Computed values

| Crystal | Symmetry | Case | Theory | Remark | Result |
|---|---|---|---|---|---|
| monoclinic HfO2(-111) fluorinated to 18.3 F atoms/nm² | - | surface Hf atom (bonded to 4 F and 4 O; 2.2 Å below the adsorbate-free surface's top heavy atom) beside intact adsorbed WF6, adsorbed at an areal density of 0.76/nm² | r²SCAN+rVV10 | the surface is metastable, as it has a lower form; a bond of the surface opens | minimum Hf–F bond length 1.89 Å; distance from Hf to its farthest bonded F neighbor 2.21 Å; minimum Hf–O bond length 2.11 Å; distance from Hf to its farthest bonded O neighbor 2.43 Å |
| interstitial Mo in amorphous MgSiO3 | - | net charge +1, Fermi energy at midgap, cell average over ground-state sites | HSE06 on r²SCAN geometries | not checked against measurements; a learned potential made the glass; the glass settled further in some cells | incorporation energy relative to an isolated Mo atom -2.55 eV |
| bare GaN(10-10) | - | C atom (bonded to 3 H and C; one of 3 alike) of intact adsorbed AlEt3, coverage 1.01 per nm² | r²SCAN on r²SCAN+rVV10 geometries | at best metastable, as a reacted form is lower | atoms-in-molecules (AIM) charge on C in the ground state -0.07 e; Q_Bader of C (final state, incl. core-hole charge) -1.12 e; adsorbate Bader electron gain in the core-hole state (overstates charge transfer) 0.20; range of initial-state C 1s core-level shifts among like atoms (max − min) 0.27 eV |
| the reaction SiH2I2* → SiH2I* + I* on Ru/Si-terminated CsCl-type RuSi(110) precovered with 12.3 F per nm² | - | 0.97 nm² cell | harmonic transition-state theory on rev-vdW-DF2 | this method missed its lab check on clean surfaces' barriers; the layer has a lower arrangement that the search missed; the surface itself rearranges; counts from the reactant's rearranged layer; the top may be too high, as its layer is in a higher form than the reactant's; may include a further rebuilding of the surface; only an estimate, as no saddle converged; further bonds break past the saddle | log10 of the reactive sticking coefficient at 300 °C, neglecting site blocking by the layer -13.5 |
| bare NiSi(010), in the setting Pnma, whose b is the shortest axis | - | C atom (bonded to H and 2 C, and to Ni of the surface) of intact adsorbed RuCp2, coverage 0.89 per nm² | PBEsol ΔSCF on r²SCAN+rVV10 geometries | not checked against measurements; the thin slab distorts; the surface is metastable, as it has a lower form; partly dissociated, with a bond stretched by over 18% | vacuum-referenced C 1s binding-energy shift (work function of the adsorbate-free surface added) vs. C bonded to H, 2 C and Ru in gas-phase bis(cyclopentadienyl)ruthenium -1.20 eV |
| clean GaSb(110) | - | neutral N atom on Sb's site, 1.58 nm² cell | r²SCAN+rVV10 | - | q(N) from Bader partitioning, first atomic layer -1.53 e; QTAIM charge of the N atom in the second atomic layer -1.51 e; third-layer N Bader charge -1.48 e; q_Bader(N), fourth atomic layer -1.48 e; Bader charge of the N atom in the sixth atomic layer -1.48 e |
| amorphous-phase GeSe2 | - | reaction Ge-Se + H2 → Ge-H + H-Se of one molecule with one Ge-Se bond, reacted state of a reactive Ge–Se bond of 2.4 Å, one chosen for a low product, attacked Ge bound to 4 Se, leaving Se bound to 2 Ge, angle 79° to the bond | r²SCAN+rVV10 | a learned potential made the glass | Bader charge on the attacked Ge atom 1.07 e; net atomic charge of the leaving Se from Bader analysis -0.18 e; Bader effective charge of the attacking H atom from the molecule -0.25 e; AIM charge on the hydrogen atom being transferred -0.03 e |
| reaction Mo(C6H6)2* → Mo(cyclo[CCHCHCHCHCH])(C6H6)* + H* on Si-terminated tetragonal MoSi2(112) precovered with 1.2 C6H6 per nm² | - | in-plane cell area 1.65 nm² | harmonic transition-state theory on r²SCAN+rVV10//rev-vdW-DF2 | the same calculation in rev-vdW-DF2 missed its lab check on clean surfaces' barriers; an adsorbed state may be short-lived; may be too fast, as any rise to the separated fragments isn't counted | 200 °C forward rate constant, log10(k/s⁻¹) 0.8; 300 °C forward rate constant, log10(k/s⁻¹) 2.8; 400 °C forward rate constant, log10(k/s⁻¹) 4.2 |
| magnesium aluminate spinel | Fd-3m | W_Mg | HSE06 | - | emission bandwidth at 300 K for hole capture by a center of charge +1 0.85 eV |
| amorphous-phase ZnSnO3 | - | one Ne atom, most stable site in a single supercell, center 2.29 Å from the nearest unperturbed host atom, shortest guest–host distance d(Ne–O) = 2.41 Å | rev-vdW-DF2 on r²SCAN+rVV10 geometries | not checked against measurements; a learned potential made the glass | ΔE_sol (free gas → dissolved state, negative if exothermic) 0.70 eV |
| amorphous InZnO_x (In/Zn = 5/1) | - | In atom (neighbours O at 2.09, 2.10, 2.14, 2.18 and 2.24 Å; nearest metal In at 3.17 Å; 2.1 Å from the defect) at an O vacancy (charge +2; the missing O was bonded to 4 In; nearest metals In at 2.1 Å, In at 2.4 Å, In at 2.6 Å, In at 3.1 Å and In at 3.1 Å) | LAK ΔSCF on r²SCAN geometries | not checked against measurements; a learned potential made the glass; without the cell's charged background, about 0.2 eV higher per unit of positive charge | In 3d core-level binding energy shift relative to the In average in the defect-free film 0.50 eV |
| rhombohedral LAO | R-3c | Ta_La, chemical potentials referenced to the elemental phases | HSE06 | a hybrid suits this metal reservoir poorly; not checked against measurements | E_form (EF at midgap) 4.44 eV; thermodynamically stable charge state at EF = E_VBM + Eg/2 2 e; formation energy at the VBM for charge state +2 -1.04 eV; formation energy at the VBM for charge state +1 2.48 eV; formation energy at the VBM for charge state 0 6.59 eV; formation energy at the VBM for charge state -1 11.81 eV |